First-principles data

ZnAl2GeN4 in Pm, no. 6
functional: r2SCAN
mean distance d_avg of the 4 nearest atoms from the Ge site: 1.876 Å

GeSe2 in P2_1/c, no. 14
functional: HSE06+D3
mean distance d_avg of the 4 nearest atoms from the Ge site: 2.364 Å